DFT-PBEsol gives rutile-type ZrO2 (with +1% equibiaxial strain applied parallel to (001)) a cell parameter a of 4.902 Å and a c lattice constant of 3.223 Å.
DFT-PBE predicts that a Zr-for-Hf substitution in HfCo2Si2 in I4/mmm (at a (001) biaxial strain of -1.5% (ordered structure's axes), site fraction 1/5) has a cell parameter a of 3.680 Å, a c lattice constant of 9.717 Å, an average distance from the dopant site to its 16 nearest neighbors of 2.953 Å and a change in average atomic volume of 0.171 %.
DFT-PBEsol gives Mn2Na2AsSb in P4mm a cell parameter a of 4.162 Å and a c lattice constant of 7.243 Å.
DFT-r2SCAN predicts that an Al-for-Zn substitution in ZnMg2O3 in P-6m2 (on 1 of 6 sublattice sites) has a cell parameter a of 3.478 Å, a c lattice constant of 12.71 Å, an average distance from the dopant site to its 5 nearest neighbors of 1.884 Å and a change in average atomic volume of 0.095 %.
rev-vdW-DF2 gives ordered Sn0.5Ge0.5Se in P21/m a cell parameter a of 4.415 Å, a lattice parameter b of 4.053 Å, a c lattice constant of 11.43 Å, a calculated density of 5.674 g/cm³, a ⟨d_NN⟩ of 2.652 Å and a lattice angle β of the conventional cell of 90.75 degrees.
DFT-r2SCAN predicts that a Ge-for-Al substitution (next to 3 As and 1 P) in Al3As2P in P3m1 (on 1 of 12 sublattice sites) has a cell parameter a of 3.973 Å, a c lattice constant of 9.701 Å, an average distance from the dopant site to its 4 nearest neighbors of 2.468 Å and a change in average atomic volume of 0.264 %.
DFT-PBEsol gives hcp Mg in P63/mmc a cell parameter a of 3.178 Å, a c lattice constant of 5.146 Å, a calculated density of 1.793 g/cm³, a ⟨d_NN⟩ of 3.160 Å and an avg. distance from Mg to its 12 NNs of 3.169 Å. Experimentally, it has a = 3.209, c = 5.211 Å (hcp, 298 K) and a density of 1.74 g/cm³ (hex).
PBE+D3(BJ) predicts that a Cl-for-Br substitution in VPBr in P63mc (on 1 of 8 sublattice sites) has a cell parameter a of 3.261 Å, a c lattice constant of 11.73 Å, an average distance from the dopant site to its 3 nearest neighbors of 2.433 Å and a change in average atomic volume of -0.884 %.
DFT-PBE predicts that a N-for-C substitution in TaYC2 in R-3m (on 1 of 14 sublattice sites) has a cell parameter a of 3.299 Å, a c lattice constant of 16.73 Å, an average distance from the dopant site to its 6 nearest neighbors of 2.373 Å and a change in average atomic volume of -0.411 %.
DFT-PBE gives Sn4C3Ge in R3m a cell parameter a of 3.748 Å, a c lattice constant of 38.09 Å, a calculated density of 6.273 g/cm³, a ⟨d_NN⟩ of 2.264 Å and a shortest interatomic distance d_min of 2.208 Å.
DFT-PBEsol predicts that an As-for-Si substitution (site 4 of 5) in ordered Sn0.375Si0.625 in P1 (on 1 of 20 sublattice sites) has a cell parameter a of 4.111 Å, a lattice parameter b of 7.199 Å, a c lattice constant of 7.196 Å, an average distance from the dopant site to its 4 nearest neighbors of 2.620 Å and a change in average atomic volume of 0.709 %.
DFT-PBE predicts that ordered Sc0.5Al0.5N in P4/mmm has a cell parameter a of 3.059 Å, a c lattice constant of 4.344 Å, a calculated density of 4.082 g/cm³, a ⟨d_NN⟩ of 2.163 Å and a shortest interatomic distance d_min of 2.163 Å.
DFT-r2SCAN gives ordered In0.6Ga0.4As in Cm a cell parameter a of 7.251 Å, a lattice parameter b of 21.04 Å and a c lattice constant of 4.190 Å.
DFT-PBE gives CrSrO2 in P4/mmm a cell parameter a of 3.979 Å and a c lattice constant of 3.471 Å.
DFT-PBEsol gives Si substituting for Al (site 1 of 4) in CuAl7 in C2/m (1 in 21) a cell parameter a of 12.08 Å, a lattice parameter b of 2.806 Å, a c lattice constant of 9.268 Å, an average distance from the dopant site to its 12 nearest neighbors of 2.778 Å and a change in average atomic volume of -0.799 %.
DFT-PBE predicts that VWC2 in Pmm2 has a cell parameter a of 2.778 Å, a lattice parameter b of 2.880 Å and a c lattice constant of 4.981 Å.